{"compound": "Fe5Ga", "space_group": "Cmmm", "system": "V_Ga^{0} defect, Ga-rich limit", "method": "r2SCAN meta-GGA", "remark": "ends as Fe on Ga's site beside a vacancy of Fe", "ΔE_f [eV]": 1.52}
{"compound": "V2SiO4 (100) surface", "space_group": "Pnma", "system": "top layer V, then 2 O", "method": "r2SCAN+U", "unoccupied surface-state position below the conduction band edge [eV]": 0.92, "azimuthally averaged tensile surface stress [N/m]": -1.1}
{"compound": "SrNiF6", "space_group": "R-3m", "system": "Y_Sr defect, optimal growth conditions for forming the defect", "method": "r2SCAN with HSE06 band edges", "remark": "further charges may be stable", "formation energy with the Fermi level at midgap [eV]": 0.71}
{"compound": "Hf3TiN4 (10-11) surface", "space_group": "R-3m", "system": "top layer Hf, then N and N", "method": "r2SCAN meta-GGA", "electron work function [eV]": 4.07}
{"compound": "Y2MgSe4", "space_group": "Fd-3m", "system": "interstitial H, in the growth that favours it most", "method": "r2SCAN+rVV10 with HSE06 band edges", "ΔE_f(q = +1) with the Fermi energy at the VBM [eV]": 0.39, "ΔE_f(q = -1) with the Fermi energy at the VBM [eV]": 3.17}
{"compound": "BaVO3Cl (101) surface", "space_group": "Pnma", "system": "top layer Cl, then Ba", "method": "r2SCAN meta-GGA", "outward displacement of the outermost Cl atoms relative to the slab centre [Å]": -0.09}
{"compound": "Y3Zn4Si4 (100) surface", "space_group": "Immm", "system": "top layer Y3Zn4Si4, then Y3Zn4Si4", "method": "r2SCAN meta-GGA", "E_surf [J/m²]": 1.48}
{"compound": "CeCr4Al8 (110) surface", "space_group": "I4/mmm", "system": "top layer half a plane of Cr, then 2 Al", "method": "r2SCAN meta-GGA", "outward displacement of the outermost Cr atoms relative to the slab centre [Å]": -0.14}
{"compound": "HgGa4As4Se", "space_group": "R3m", "system": "interstitial H, in the growth that favours it most", "method": "r2SCAN+rVV10 with HSE06 band edges", "remark": "further charges may be stable", "ΔE_f(q = +1) with the Fermi energy at the VBM [eV]": 0.94, "ΔE_f(q = -1) with the Fermi energy at the VBM [eV]": 2.72}
{"compound": "Ca3Cu2Zn2As4", "space_group": "P-3m1", "system": "C_As defect, Wyckoff position 2d (1/3, 2/3, 0.39)", "method": "HSE06 hybrid DFT", "E(0/−) - E_VBM [eV]": 0.00, "E_CBM - E(0/−) [eV]": 0.67}
{"compound": "double perovskite Ca2CrTaO6 (001) surface", "system": "top layer 2 O, then CrTa, from the bulk band edges", "method": "r2SCAN+U", "E_vac − E_CBM [eV]": 2.66}
{"compound": "Nb2O2(SO4)3", "space_group": "Pna21", "system": "Ta_Nb defect, Wyckoff position 4a (0.06, 0.12, 0)", "method": "r2SCAN with HSE06 band edges", "remark": "Its formation energy is below zero at every Fermi level, so either the crystal takes up this defect in bulk, or a competing phase that would limit it isn't listed", "ZPL position for electron capture by a center of charge +1 [eV]": 3.33, "relaxation energy for electron capture in charge state +1 [eV]": 1.49, "mean phonon energy of the q → q − 1 electron-capture transition with q = +1 [meV]": 86, "Huang–Rhys factor (lower bound) for electron capture in the +1 charge state": 17.3, "classical barrier for nonradiative electron capture in the +1 charge state [eV]": 0.57, "emission peak energy for radiative electron capture in charge state +1 [eV]": 1.84}